Task: estimate the r2SCAN+rVV10 result for interstitial C in 2H-MoSe2 [P63/mmc] (remark: this charge state isn't settled).
Answer: closest carbon–selenium distance, charge state -2 1.87 Å